DFT results

crystal & space group & case & method & result \\
\hline
molybdenum oxide MoO3 & - & freestanding sheet, in-plane uniaxial ε = +1%, ⊥ shortest lattice translation, other dimensions kept constant & HSE03 & calculated electronic band gap 3.1 eV \\
O4SiTi & Cmmm & (001)-plane biaxial strain: -1.5% & LDA & wavenumber of the lowest-lying optical phonon at the Brillouin zone centre (negative if imaginary) 140.7 cm^-1 \\
indium iodide InI3 & - & freestanding sheet & HSE06+D3(BJ) & E_vac − E_VBM 7.1 eV \\
NbSiC2 & Ima2 & - & PET-OMat-S (machine-learned potential) & K_0 183 GPa \\